formula  space group  system  method  mean atomic volume [Å^3/atom]
Ca2H3PO6  P-62m  -  MACE-MPA-0 (machine-learned potential)  11.2
TiPtSiGe  Pmn21  +1% uniaxial strain along [100]  PET-OMat-S (machine-learned potential)  16.3
Bi2 Ni3 Sn2  No. 12  -1.5% biaxial strain in the (001) plane  DFT (PBEsol)  18.7
TiFe3Co2  Cmmm  -1% biaxial strain in the (010) plane  EAM (force field)  12.0
Ga1 In3 P4  No. 156  -  DFT (PBEsol)  24.0
InGaSe2  P-6m2  -  PBE+D3(BJ)  26.8
Co1 Fe2 Ni1  No. 160  -  DFT (PBE)  11.4
Co6 Ge6 Ti1  No. 191  -4.5% biaxial strain in the (0001) plane  MACE-MPA-0 (machine-learned potential)  12.3